1. an O vacancy with added N near the interface of amorphous Al2O3 on amorphous InGaZn4O7, 2.2 Å into the amorphous InGaZn4O7 from interface 1: r²SCAN (remark: one site in one model; one charge is only metastable; the glass itself may hold the carrier; the passivant doesn't stay bonded at the defect; includes a wider rearrangement of the stack; the same calculation in HSE06 missed its lab check) thermodynamic charge-state transition energy (+4/+3) measured from the valence band top of amorphous InGaZn₄O₇ -0.15 eV
2. O vacancy with added N near the amorphous HfO₂/amorphous InGaZn₄O₇ interface, 6.7 Å deep in a-InGaZn₄O₇, measured from interface 1: HISS (remark: one site in one model; a metastable level in HSE06; the same calculation in HSE06 missed its lab check) thermodynamic charge-state transition energy (0/-1) measured from the valence band top of amorphous InGaZn₄O₇ 2.14 eV